Calculated properties

Within HSE06, orthorhombic Co4HfNbSi4 (cobalt hafnium niobium silicide) (space group Cmmm) (uniaxial strain ε = +0.8% along [100]) (remark: without LO-TO splitting) is found to have a highest phonon wavenumber at q = 0 (without LO–TO splitting) of 542 1/cm.
rhombohedral Ba2AgAs (barium silver arsenide) (space group R-3m) was studied in PET-OMAD-S (machine-learned potential), where its elastic constant C44 equals 15.98 GPa, its Poisson's ratio (Hill) equals 0.294, its longitudinal sound speed in the polycrystalline material equals 2.749 km/s, its shear sound speed (polycrystalline) equals 1.484 km/s and its θ_D^el equals 146.6 K.
orthorhombic RhCuAl6 intermetallic (space group Cmmm) was studied in r2SCAN, where its theoretical electronic band gap equals 0.00 eV.
Cr3S2 (space group I4/mmm) was studied in HSE06+D3(BJ), where its density of states within about 0.2 eV of the Fermi energy equals 0.511 states/eV per atom, its Hill-averaged shear modulus G_H equals 46.53 GPa, its Hill-averaged Young's modulus equals 122.7 GPa, its elastic constant C11 equals 384.9 GPa, its elastic constant C12 equals 84.45 GPa and its elastic constant C13 equals 30.12 GPa.
orthorhombic Hg2Cd2SSeTe2 (space group Amm2) was studied in r2SCAN, where its maximum phonon frequency at Γ (simulation cell) equals 222.7 1/cm and its Hg4SSeTe2–Cd4SSeTe2 mixing energy (Amm2 endmembers as reference) equals 4.995 meV per atom.
trigonal BaSnWO6 (barium tin tungsten oxide) (space group P312) (with the lattice vectors of BaPtWO6) was studied in HSE06, where its theoretical electronic band gap equals 4.17 eV.
hexagonal SnSe2 (tin selenide) (space group P6_3/mmc) was studied in PBEsol+D3(BJ) (remark: doubtful), where its extinction coefficient at 589 nm equals 2.787.
Within HSE06, tetragonal SrAgLiSi2 (strontium silver lithium silicide) (space group I-4m2) (remark: without LO-TO splitting) is found to have a highest phonon wavenumber at q = 0 (without LO–TO splitting) of 428 1/cm.